First-principles data

We ran r2SCAN+rVV10 on Eu4PBr5 in C2/m, #12 and found that its average volume per atom is 32.8 A^3/atom.
We ran PBE on ZrRh4Al8 in I4/mmm, #139 and found that its enthalpy of formation is -0.77 eV per atom.
When potassium fluoroberyllate in Fd-3m, #227 is calculated with HSE06, the calculated smallest direct band-gap energy Eg,dir is 8.42 eV.
We ran r2SCAN on Sr2FeOsO6 in I4/m, #87 and found that its energy of the FM state above the lowest magnetic order (collinear or noncollinear) is 161 meV per magnetic atom.
We ran PBE on Mg3Ta2B10 in P6/mmm, #191 and found that its enthalpy of formation is -0.40 eV per atom.
When LuZn2GaO5 in P63/mmc is calculated with r2SCAN, the average volume per atom is 12.0 A^3/atom.
When Eu3CuBe2Ge3 in P-6m2, #187 is calculated with r2SCAN, the magnetic moment per atom is 2.30 μ_B/atom.
We ran r2SCAN+U+rVV10 on K3VO3(OH) in P2_1/m, #11 and found that its crystal density is 2.87 g cm⁻³ and its signed distance to the hull of all other phases (positive above) is 83 meV/atom.